Task: estimate the DFT-LDA result for a (100)-oriented surface of monoclinic Al2GaLi3O6 (C2/m, No. 12) (4.3 Å slab).
Answer: calculated band-gap energy 2.32 eV

Task: estimate the HSE06 hybrid DFT result for a (010)-oriented surface of orthorhombic InScYN3 (Imm2, No. 44) (9.5 Å slab).
Answer: calculated band-gap energy 2.40 eV

Measurements on bulk PtCo (phase not stated) find a band gap of 0 eV (metallic, no gap).
Task: estimate the DFT (PBE) result for a (10-10)-oriented surface of L11 PtCo (4.7 Å slab).
Answer: calculated band-gap energy 0.00 eV

Task: estimate the PBE0 result for β-Zn2P2O7 (C2/m).
Answer: calculated band-gap energy 6.34 eV